Cd2Mn2AsPI2 [P3m1, #156], 2 + 2 superlattice
functional: DFT-PBEsol
remark: doubtful: it includes the strain energy of another functional's geometry
formation energy from the elements: -0.08 eV per atom

ordered Hf0.5Ti0.5B [Pmc21, #26]
functional: r²SCAN+rVV10
remark: doubtful: it includes the strain energy of another functional's geometry
formation energy from the elements: -0.84 eV per atom

NiCoP2 [P-3m1, #164]
functional: DFT-PBE
formation energy from the elements: -0.46 eV per atom

WTaN2 [P3m1, #156]
functional: DFT (LDA)
formation energy from the elements: -0.70 eV per atom

TaVC [P3m1]
functional: DFT-PBE
formation energy from the elements: -0.53 eV per atom

In2PBr [Pmn21]
functional: revTPSS
remark: doubtful: it includes the strain energy of another functional's geometry
formation energy from the elements: -0.21 eV per atom

PtIrMo6 [P-4m2, #115], 2 + 2 superlattice
functional: DFT-PBE
formation energy from the elements: -0.11 eV per atom

CoFeB2 [Pmn21, #31]
functional: DFT-PBE
formation energy from the elements: -0.37 eV per atom